{"formula": "SiC2N4", "sg": "Pn-3m", "case": "fluorine interstitial defect", "xc": "the study of a defect in HSE06 (with r²SCAN's lattice and size correction)", "HSE06 defect acceptor level above the VBM [eV]": 1.27, "deepest defect level from the nearest band edge (HSE06) [eV]": 1.27}
{"formula": "Ta2TiSe4", "sg": "C2/m", "xc": "GGA-PBEsol", "formation energy from the elements [eV atom⁻¹]": -0.92}